{"formula": "(010) Ta2NbCN2 surface", "sg": "#38", "case": "18.2 Å film", "xc": "BLYP", "density of states within about 0.2 eV of the Fermi energy [states/eV per atom]": 0.376}
{"formula": "MoSi2-type Hf2Cu", "sg": "I4/mmm", "case": "(001) surface, 16.8 Å film", "xc": "WC", "density of states within about 0.2 eV of the Fermi energy [states/eV per atom]": 1.407}
{"formula": "CoNiCu", "sg": "P3m1", "case": "(11-20) surface, 4.9 Å film", "xc": "PBEsol", "density of states within about 0.2 eV of the Fermi energy [states/eV per atom]": 1.170, "near-E_F spin polarization [%]": -69.13, "highest spin moment of any atom [μ_B]": 1.847}
{"formula": "(0001) Li2AuP surface", "sg": "#194", "case": "15.6 Å film", "xc": "PBE", "density of states within about 0.2 eV of the Fermi energy [states/eV per atom]": 0.075}
{"formula": "(0001) Zr2Ta3 surface", "sg": "#166", "case": "4.9 Å film", "xc": "PBEsol", "density of states within about 0.2 eV of the Fermi energy [states/eV per atom]": 1.898}
{"formula": "(001) NiFe surface", "sg": "#51", "case": "8.6 Å film", "xc": "PBEsol", "density of states within about 0.2 eV of the Fermi energy [states/eV per atom]": 0.775, "near-E_F spin polarization [%]": -54.02, "highest spin moment of any atom [μ_B]": 2.793}
{"formula": "(100) YRu2Si2 surface", "sg": "#139", "case": "4.1 Å film", "xc": "WC", "density of states within about 0.2 eV of the Fermi energy [states/eV per atom]": 0.985}
{"formula": "(110) CoNiSi2 surface", "sg": "#25", "case": "8.6 Å film", "xc": "PBEsol", "density of states within about 0.2 eV of the Fermi energy [states/eV per atom]": 0.548, "highest spin moment of any atom [μ_B]": 0.000}
{"formula": "(100) Zr2SiGe surface", "sg": "#31", "case": "3.8 Å film", "xc": "PBE", "density of states within about 0.2 eV of the Fermi energy [states/eV per atom]": 0.666}
{"formula": "(110) TiRuNiGa surface", "sg": "#99", "case": "6.5 Å film", "xc": "PBE", "density of states within about 0.2 eV of the Fermi energy [states/eV per atom]": 0.493}
{"formula": "RhBi", "case": "thin (10-10)-oriented layer, about 7 Å thick, with Zn for the outermost Bi", "xc": "RPBE", "remark": "doubtful", "density of states within about 0.2 eV of the Fermi energy [states/eV per atom]": 0.483}
{"formula": "(010) RuIr5 surface", "sg": "#12", "case": "4.0 Å film", "xc": "LDA", "remark": "doubtful", "density of states within about 0.2 eV of the Fermi energy [states/eV per atom]": 1.252}
{"formula": "(101) Ta2Si surface", "sg": "#140", "case": "3.9 Å film", "xc": "LDA", "density of states within about 0.2 eV of the Fermi energy [states/eV per atom]": 0.866}
{"formula": "(10-11) SrAl2Si2 surface", "sg": "#164", "case": "13.1 Å film", "xc": "PBE", "remark": "doubtful", "density of states within about 0.2 eV of the Fermi energy [states/eV per atom]": 0.076}
{"formula": "ZrTi5N6", "sg": "C2/m", "case": "(100) surface, 19.2 Å film", "xc": "LDA", "density of states within about 0.2 eV of the Fermi energy [states/eV per atom]": 0.430}
{"formula": "Nb2AsP", "sg": "Imm2", "case": "(010) surface, 6.9 Å film", "xc": "PW91", "density of states within about 0.2 eV of the Fermi energy [states/eV per atom]": 0.648}